With DFT-HSE06, we obtain for Hf on Al's site next to Ti on Al's site in wurtzite AlN [P63mc] (charge 0, spin 1, about C1 symmetry) a combined contribution of all aluminum atoms to the net spin magnetisation of 0.17 electrons, a combined contribution of all hafnium atoms to the net spin magnetisation of 0.26 electrons, a combined contribution of all nitrogen atoms to the net spin magnetisation of 0.32 electrons and a combined contribution of all titanium atoms to the net spin magnetisation of 1.26 electrons.